Task: estimate the PBEsol result for Pb2Si3C3Sn2 [R3m].
Answer: DOS within ~0.2 eV of EF 0.223 states/eV per atom

Task: estimate the PET-OMat-S+D3(BJ) (machine-learned potential) result for CrSi2 [P6422] (+2.4% strain along the [0001] axis, no transverse cell relaxation).
Answer: lowest q = 0 optical phonon frequency ν_opt (minus sign if imaginary) 211.8 1/cm